ωB97M-V//ωB97X-D3(BJ) run on gaseous Co(CH3NC(CH2)NCH3)(Me-amd), Me-amd: N,N'-dimethylacetamidinate (remark: a ground state's spin is unsure) finished: energy of the triplet relative to the quintet = 4.9 kJ/mol